DFT results

Q: What does r²SCAN give for an H atom (of a hydroxyl; nearest O at 0.974 and 2.29 Å; its O has Ga at 1.92 Å (which has 4 O), Zn at 1.96 Å (4 O), Zn at 2.39 Å (5 O)) at interstitial H (charge +1; as a hydroxyl; nearest metals Zn at 2.3 Å, Ga at 2.4 Å, Zn at 2.8 Å, Zn at 2.9 Å and Zn at 3.1 Å) in underdense amorphous InGaZnO$_4$ of density 5.53 g/cm³ (remark: such values missed their lab check, which had only other elements; a learned potential made the glass)?
A: The electric quadrupole coupling constant C_Q of the ²H nucleus is 0.273 MHz and the quadrupolar asymmetry is 0.07.